Computed values

PBEsol ΔSCF on r2SCAN+rVV10 geometries gives a surface Ru atom (bonded to 9 Ru, and to O and C of the adsorbate; 1.2 Å below the adsorbate-free surface's top heavy atom; one of 3 alike) beside intact adsorbed Cr(CO)6 on (0001) face of ruthenium with 25% of its hcp hollows filled by oxygen in a 2×2 superstructure (coverage 0.99 per nm²) (remark: its lab check passed, but had no case like this; at best metastable, as a reacted form is lower) a Ru 3d5/2 binding energy (referenced to the Fermi level, calibrated to one measured line) of 279.86 eV and a Ru 3d5/2 core-level shift with respect to the substrate line of -0.13 eV.